formula  symmetry  case  theory  result
MoPt intermetallic  Pmma  +1.2% shear strain between [010] and [001]  MEAM (force field)  wavenumber of the lowest-lying optical phonon at the Brillouin zone centre (negative if imaginary) 79.51 cm^-1
V₂Al intermetallic  I4/mmm  -  HSE  bulk modulus B 166 GPa